Computed values

compound & symmetry & system & method & remark & result \\
\hline
isolated Pd adatom on an unsupported hBN monolayer & - & - & rev-vdW-DF2 & - & most stable charge with Fermi level in mid gap 0.00 e \\
a-InGaZnO$_4$ obtained at a quenching rate of 3 K ps⁻¹ & - & O atom (bonded to 1 In, 1 Ga and 1 Zn; to 2 In, 1 Ga and 1 Zn without the defect; 3.70 Å from the defect) at interstitial H (charge -1; as a hydroxyl; nearest metals Ga at 2.4 Å, In at 2.6 Å, Ga at 2.7 Å, Ga at 2.9 Å and Zn at 3.1 Å) & HSE06 on r2SCAN geometries & such values missed their lab check; a learned potential made the glass; metals trap two of the electrons, and in HSE06 such forms are almost never as stable as charge +1 & quadrupole coupling C_Q of ¹⁷O -3.29 MHz \\
MoSn2 & P6222 & r2SCAN structure & HSE06 + Boltzmann transport with a constant mean free path & the same calculation in r2SCAN missed its lab check; so anisotropic that a polycrystal's value can lie far from the mean & apparent carrier density from the size of the mean Hall coefficient at 295 K 1.19 ×10²² cm⁻³; Hall mobility at 295 K per nm of mean free path 1.61 cm²/(V s) \\
SiC & P6$_3$mc & Sn substituting for Si at the (0001) stacking fault, (4,1) in Zhdanov notation,, 4H polytype, Zhdanov stacking sequence running towards the silicon face, in the 0 charge state & r2SCAN (VASP) & - & relaxation volume (far from the fault) 9.7 Å³ \\
fluorite-type CoSi$_2$ & Fm-3m & Co-site Ge & RPBE & not checked against measurements & relaxation volume 11.5 Å³; slope of the formation energy with tensile biaxial strain in the (001) plane -92 meV/%; slope of the formation energy with tensile strain under uniaxial stress along [100] -28 meV/% \\
c-Si & - & Ge at an interstitial site, in the most stable geometry along its diffusion pathway & DFT-r2SCAN & a rival form or path lies close; this method missed its lab check & relaxation volume (charge 0) 15.1 Å³ \\
otherwise clean Si0.5Ge0.5(001)-2×1, strained to the lattice of Si (−2.0%) & - & reaction SiCl2* → SiCl* + Cl* (decomposition of an adsorbed fragment; the group's Cl moves to a surface Si atom that is two bonds from its site) bridging the two atoms of one dimer (Si and Si), 2.36 nm² cell & r2SCAN+rVV10 & one random arrangement of the alloy & length of the new Cl-Si bond in the product 2.09 Å \\
the aqueous cleavage of the Si-N bond of Si(NHSiH3)2(OH)-NHSiH3 (a cluster model of silicon nitride) by HF with H3O⁺ & - & 3 further explicit waters, etchant at 1 mol/L, its parts already together, associative path & r2SCAN-D4/SMD//B3LYP-D4 & this method missed its lab check; ωB97M-V's Si-N barriers are far below those from measured etch rates & Gibbs energy barrier at 25 °C (largest rise from the reactants or any minimum reached first) 30.6 kJ/mol; log10 of the Eyring rate per bond in s⁻¹ (25 °C, 1 mol/L of preassociated etchant) 7.4 \\
Cu(100) surface carrying 11.8 adsorbed oxygen atoms per nm², with no termination before adsorption & - & simulation cell with a 1.01 nm² cross-section parallel to the surface & r2SCAN+rVV10 & a rebuilt layer, which a real surface needn't reach & mean Bader charge before the modification (surface Cu bonded to 2 O of the added atoms) -0.01 e; mean Bader charge after the modification (surface Cu bonded to 2 O of the added atoms) 0.51 e; mean length of the intact back bonds to Cu before the modification (surface Cu bonded to 2 O of the added atoms) 2.510 Å; mean length of the intact back bonds to Cu after the modification (surface Cu bonded to 2 O of the added atoms) 2.587 Å \\
CH$_3$CHC on the Si-terminated IrSi(011) surface (axes b < a < c) & - & - & RPBE//rev-vdW-DF2 & the same calculation in rev-vdW-DF2 missed its lab check & formation energy (against CH4(g) and H2(g)) 3.79 eV \\
breaking of the Si-O bond in a cluster model of SiO$_2$, Si(OH)F$_2$-OSiH$_3$, on reaction with HF$_2$⁻ in the aqueous phase & - & 1 M etchant, 2 more waters treated explicitly, associative channel & r2SCAN-D4/SMD//B3LYP-D4 & this method missed its lab check & Gibbs energy barrier at 25 °C (largest rise from the reactants or any minimum reached first) 28.5 kJ/mol; log10 of the Eyring rate per bond in s⁻¹ (25 °C, 1 mol/L of etchant) 7.8 \\
amorphous multicomponent oxide with In, Ga and Zn cations in a mole ratio of 3:1:1 & - & O atom (bonded to 4 In; 3.29 Å from the defect) at interstitial H (charge -1; as a hydroxyl; nearest metals In at 2.6 Å, In at 2.6 Å, In at 3.2 Å, Ga at 3.3 Å and Zn at 3.7 Å) & DFT-r2SCAN & such values missed their lab check; a learned potential made the glass; metals trap two of the electrons, and in HSE06 such forms are almost never as stable as charge +1 & quadrupole coupling C_Q of ¹⁷O 1.85 MHz; field-gradient asymmetry η 0.89 \\
the gas-phase dissociative electron attachment e⁻ + SnMeI → SnMe + I⁻ & - & - & B2GP-PLYP-D3(BJ)//ωB97X-D3(BJ) & not checked against measurements & thermochemical threshold energy at 0 K -0.04 eV \\
reaction Al(CH3CH(CH2)CH3)2(acac)* → Al(CH3CH(CH2)CH3)2* + acac* on Al-terminated θ-CuAl2(001) & - & acac: acetylacetonate & rev-vdW-DF2 & DFT didn't follow the whole path & Al-O distance in the transition state (breaking bond) 1.89 Å; magnitude of the transition state's imaginary frequency (rigid slab) 35 cm-1; zero-point correction to the forward barrier -0.06 eV \\
amorphous multicomponent oxide with In, Ga and Zn cations in a mole ratio of 4:1:1 & - & Ga atom (bonded to 5 O at 1.93 to 1.99 Å), pristine, quenched model 1 & LAK on r2SCAN geometries & such values missed their lab check; a learned potential made the glass & quadrupole coupling C_Q of ⁷¹Ga 16.9 MHz \\
clean (0001) surface of ruthenium & - & reaction Hf(NO3)4 → HfN4O12* (with its ring open) at a full inhibitor layer of bis(dimethylamino)dimethylsilane (bound by SiMe2(NMe2)2 → SiC6H17N2* + ½ H2; 1.9 per nm²), less one molecule per cell,, 1.57 nm² slab cell, gas phase at 10 Pa & transition-state theory on r2SCAN+rVV10 & not checked against measurements; an upper limit; with estimated vibrations & log10 of the reaction probability per collision (250 °C) 0.0 \\